Simulation summary

compound; space group; case; functional; remark; result
InGaSbBi; R3m; -; PET-OMat-S (machine-learned potential); -; ΔE_f 0.0 eV/atom
galena (lead sulfide); -; (001) face, slab thickness = 17.7 Å; PBEsol; -; "mean nearest-neighbor separation 2.767 angstrom; film thickness (nucleus to nucleus) 14.63 angstrom; shortest nearest-neighbor distance 2.735 angstrom"
IrSi2; Fm-3m; (111) face, slab thickness = 13.1 Å; vdW-DF-C09; -; WF 5.0 eV
ordered Cd0.5Zn0.5Se; Pmc21; (010) face, slab thickness = 7.2 Å; LDA; -; ionization potential 5.7 eV
Hf2ZrSe3Te3; Cm; -; PBE+D3(BJ); -; V/N 27 A^3/atom
MgCdCu4Si2Se8; Pm; -; PBEsol; -; ΔE_f -0.4 eV/atom
Al10InYN12; P-1; -; BLYP; -; m_e* 0.51 m_e
β-FeB; Pnma; (001) surface, 8.0 Å film; PBE; -; "density of states N(E) averaged over approximately E_F ± 0.2 eV 0.639 states/eV per atom; electron spin polarization in an energy window around E_F -33.24 %; maximum local spin moment 1.963 μ_B"
YLuTa2O8; C2; W substituting for Ta (site 1 of 2), 1 in 4; r2SCAN; -; "total magnetic moment per cell 1 μ_B; maximum local spin moment 0.744 μ_B"
zirconium ditelluride; P-3m1; neutral H in an interstitial position, 27-site supercell, μ_Te at the Te-rich limit; PBE+D3(BJ); -; formation enthalpy 0.4 eV
SnPb4Se4Te; R3m; (11-20) face, slab thickness = 6.5 Å; PW91; -; electron affinity 4.0 eV
Pb7SbS8; Cm; close pair; r2SCAN; doubtful: it includes the strain energy of another functional's geometry; binding energy E_b of the defect pair (negative for attraction) 0.026 eV
ordered Mg0.75Zn0.25O; Pm-3m; In at the Mg position, 1 of 12 replaced; LDA; doubtful; "total magnetic moment per cell 0.000 μ_B; maximum local spin moment 0.000 μ_B"
Cd2HgS2Se; P3m1; (11-20) face, slab thickness = 4.3 Å; LDA; doubtful: it includes the strain energy of another functional's geometry; surface energy per unit area 0.3 J/m²
ordered W0.5Mo0.5Sb; P-6m2; -; PBE; without LO-TO splitting; highest optical phonon frequency at Γ 234 cm-1
Ru2HfSrGe2; Pmn21; (100) face, slab thickness = 8.8 Å; PBE; -; surface energy per unit area 1.1 J/m²